DFT results

ordered Sc0.125Al0.875N (space group Cm), Co interstitial defect (Co_i), atomically ordered alloy; DD-RSH-CAM; distance from the Co atom to its nearest neighbour, N (charge +3) 1.92 Å; distance from the Co atom to its nearest neighbour, N (charge +2) 1.99 Å; distance from the Co atom to its nearest neighbour, N (charge +1) 2.05 Å; distance from the Co atom to its nearest neighbour, N (charge 0) 1.90 Å; distance from the Co atom to its nearest neighbour, N (charge -1) 1.94 Å
Si(100)-(2×1) with two H per dimer, one on each dimer atom, reaction Si-H* + Ru(EtCp)(dmpd) → Si-Ru(EtCp)* + Hdmpd (Ru(EtCp)(dmpd) = (2,4-dimethylpentadienyl)(ethylcyclopentadienyl)ruthenium), lateral cell area 1.18 nm², under 10 Pa of gas; transition-state theory on HSE06-D3(BJ)//r2SCAN+rVV10 (remark: r2SCAN+rVV10 missed its lab check on sticking probabilities; crowded by its periodic images); log10 of the net rate per site in s⁻¹, ignoring competing reactions (150 °C) -11.9; log10 of the net rate per site in s⁻¹, ignoring competing reactions (250 °C) -9.7; log10 of the net rate per site in s⁻¹, ignoring competing reactions (350 °C) -8.2; log10 of the net rate per site in s⁻¹, ignoring competing reactions (450 °C) -7.1
surface reaction RhF6* + AlCl3* ⟶ RhF5* + AlCl3F* on the Al/Rh-terminated RhAl(110) slab; rev-vdW-DF2 (remark: this method missed its lab check; only an estimate, as no saddle converged; the top lies below the separated reactants or products); activation barrier from the separately adsorbed reactants -1.59 eV
MoOBr4(ads) → MoOBr3(ads) + Br(ads) on tetragonal MoSi2(110) (Mo/Si termination); rev-vdW-DF2 (remark: this method puts whole depositions too far uphill); reaction energy (each species adsorbed separately) -0.68 eV
hydroxylated α-quartz SiO2(0001) (9.7 geminal OH/nm²), N atom (in C11H25HfN3; bonded to 2 C and Hf) of reacted HfCp(NMe2)3 (turned into C11H25HfN3 (with H2 from the slab, on O)), coverage = 0.70/nm2; PBEsol ΔSCF on r2SCAN+rVV10 geometries (remark: its lab check passed, but had no case like this; other products may be lower); core-level N 1s binding energy (from the vacuum level of the adsorbate-free surface, calibrated to one measured line) 404.11 eV
4H-carborundum, Au interstitial defect (Au_i), each chemical potential set to the energy per atom of the pure element; r2SCAN with HSE06 band edges (remark: a lower state may be missing; not checked against measurements); formation energy with Fermi level in mid gap 9.89 eV; most stable charge with Fermi level in mid gap 1 e
SiH2F adsorbed at the (011) face of IrSi with Si termination (axis convention b < a < c); rev-vdW-DF2 (remark: this method missed its lab check; some starts fell apart, so it may be short-lived); formation energy (against HF(g), SiH4(g) and H2(g)) -2.66 eV
PH3/α-Al2O3(0001) adsorption system, bare surface, adsorbed as the whole molecule, 0.73 per square nanometre; RPA+rSE@PBEsol//r2SCAN+rVV10 (remark: not checked against measurements); adsorption energy (negative if bound) -0.95 eV
perfect crystal of fcc Ir, pulled normal to (113) at 0 K with the lateral lattice held and no shear, in its smallest cell, which allows no slip; RPBE (remark: not checked against measurements); ideal tensile strength (the highest normal stress) 45.3 GPa
underdense amorphous InGaZnO4 of density 4.75 g/cm³, O atom (bonded to 2 Ga and 1 Zn; 2.93 Å from the defect) at an O vacancy holding one H (charge +1; as H on metal; the missing O was bonded to 2 In and 1 Ga; nearest metals Ga at 1.8 Å, In at 2.3 Å, In at 2.7 Å, Zn at 3.2 Å and In at 3.5 Å); HSE06 on r2SCAN geometries (remark: such values missed their lab check; a learned potential made the glass; the sign means little, as η is near 1); quadrupole coupling C_Q of ¹⁷O 5.70 MHz
a single Cu adatom on Rh(111) with a quarter monolayer of Cl; PBEsol (remark: the adatom is metastable, as it's lower once it enters or rearranges the surface; the added element's arrangement is assumed); distance to the nearest Cl atom (at its lowest site) 2.13 Å; height above the clean surface's outermost atom (at its lowest site) 0.36 Å; Bader charge (at its lowest site) 0.53 e; magnitude of its Hirshfeld spin moment (at its lowest site) 0.00 μB
amorphous Si3N4 with 4.3 NH2 and 4.3 NH per nm², reaction MeSH → SMe* + H* (by S-H scission, opening one of the surface's Si-N bonds; MeSH = methanethiol), 1.16 nm² cell, gas at 10 Pa; transition-state theory on optB88-vdW//r2SCAN+rVV10 (remark: r2SCAN+rVV10 missed its lab check on sticking probabilities; its edge-sharing tetrahedra may be unusually reactive; one patch of a glass that a learned potential made; the slab has a lower form; with estimated vibrations); Arrhenius activation energy of the reaction from the adsorbed state (250 °C) 0.68 eV; log10 of the rate constant of the reaction from the adsorbed state in s⁻¹ (250 °C) 6.6; log10 of the reverse rate constant in s⁻¹ (250 °C) 7.8; log10 of the forward rate per site in s⁻¹, ignoring the reverse reaction (250 °C) 0.6
clean (100) surface of TiN, reaction [CO2]H* + RuO4 → [CO2]ORuO2(OH)* at a full inhibitor layer of HCOOH (bound by HCOOH → CHO2* + ½ H2; 5.6 per nm²), lateral cell area 1.78 nm², under 10 Pa of gas; transition-state theory on optB88-vdW//r2SCAN+rVV10 (remark: not checked against measurements; its electronic state is in doubt; the adsorbed precursor is ionized, so this holds only at about one per cell; with estimated vibrations); log10 of the net rate per site in s⁻¹, ignoring competing reactions (150 °C) 2.2; log10 of the net rate per site in s⁻¹, ignoring competing reactions (250 °C) 1.7; log10 of the net rate per site in s⁻¹, ignoring competing reactions (350 °C) 1.3
the gas-phase reaction GaEtCl2 → GaHCl2 + C2H4; CCSD(T)//PBE0-D3(BJ) (remark: the same calculation in ωB97M-V missed its lab check); activation enthalpy at 298 K (one step) 197.2 kJ/mol
gas-phase dissociative ionization e⁻ + Mo(NtBu)2Me → Mo(NtBu)2⁺ + CH3 + 2 e⁻; r2SCAN-D4//ωB97X-D3(BJ) (remark: not checked against measurements); thermochemical threshold energy at 0 K 8.94 eV
free pair of neutral potassium and calcium atoms, lowest-lying state found, measured from the free-atom dissociation limit; scalar-relativistic ωB97M-V (remark: not checked against measurements); interaction energy (3 Å apart) 0.697 eV; interaction energy (3.25 Å apart) 0.305 eV; interaction energy (3.5 Å apart) 0.075 eV; interaction energy (3.75 Å apart) -0.046 eV
lead-doped Hf0.5Zr0.5O2, antipolar orthorhombic phase (Pbca), 6.25% of cation sites doped, 3.12% of oxygen sites vacant as compensation, zero external stress, random alloy modelled by one Hf15Zr15Pb2O62 SQS; r2SCAN (remark: not checked against measurements); shortest edge of the pseudocubic cell 5.015 Å; middle edge of the pseudocubic cell 5.122 Å; longest edge of the pseudocubic cell 5.279 Å
Al(N(CH3)2)2(CH3) adsorbed on Al-terminated Al3Ti(110); rev-vdW-DF2; shortest bond from adsorbate Al to surface Al 2.88 Å; shortest bond from adsorbate Al to surface Ti 2.95 Å; shortest bond from adsorbate N to surface Al 2.01 Å; Al-C bond length within the adsorbate 1.99 Å; Al-N bond length within the adsorbate 2.04 Å; C-N bond length within the adsorbate 1.48 Å
LuNiGe (space group Pnma), at the r2SCAN equilibrium geometry, lattice constants ordered b < a < c; r2SCAN + Boltzmann transport with a constant mean free path (remark: not checked against measurements); transverse orbital magnetoresistance Δρ/ρ (averaged over three axes, with field times mean free path at 100 T nm) 2.1 %; transverse orbital magnetoresistance Δρ/ρ (averaged over three axes, with field times mean free path at 1000 T nm) 43 %; longitudinal orbital magnetoresistance Δρ/ρ (averaged over three axes, with field times mean free path at 100 T nm) 1.3 %; longitudinal orbital magnetoresistance Δρ/ρ (averaged over three axes, with field times mean free path at 1000 T nm) 23 %
cubic cadmium(II) sulfide (space group F-43m), Cl interstitial defect (Cl_i); HSE06; distance from the Cl atom to its nearest neighbour, S (charge +1) 2.08 Å; distance from the Cl atom to its nearest neighbour, Cd (charge -1) 2.56 Å
zircon-type hafnium(IV) silicate, La incorporated on the Si sublattice (La_Si); r2SCAN with HSE06 band edges + a polaron self-interaction correction (remark: less sure for a partly filled d or f shell; a charge may not be stable; the host's gap may be too narrow; this method missed its lab check); transition level above valence band (0/-1) 2.55 eV; transition level below conduction band (0/-1) 4.70 eV
CuAu-I ordered In0.5Ga0.5As (space group P-4m2), Si–vacancy defect pair (Si_In–v_Ga), atomically ordered alloy, global-minimum geometry for each charge state q; r2SCAN (remark: not checked against measurements); lowest principal value of the elastic dipole (positive if it expands the crystal) (charge -1, Fermi level at the valence band top) -16.1 eV; middle principal value of the elastic dipole (positive if it expands the crystal) (charge -1, Fermi level at the valence band top) -10.8 eV; highest principal value of the elastic dipole (positive if it expands the crystal) (charge -1, Fermi level at the valence band top) -8.1 eV
pristine CoSi2(111) terminated by a complete Si–Co–Si triple layer, C atom (in CO; bonded to O, and to Co of the surface) of reacted Mo(CO)6 (split into C5MoO5 (on Co and Si) and CO (on Co)), coverage = 0.91/nm2; RPBE ΔSCF on r2SCAN+rVV10 geometries (remark: its lab check passed, but had no case like this; other products may be lower); core-level C 1s binding energy (from the Fermi level, calibrated to one measured line) 285.83 eV
La-doped wurtzite Al0.75Sc0.25N with La on 16.7% of cation sites, film orientation (0001), -3% biaxial strain, Al28Sc12La8N48 simulation cell, one quasi-random structure; LDA (remark: not checked against measurements); longitudinal sound speed along c at open circuit 7.86 km/s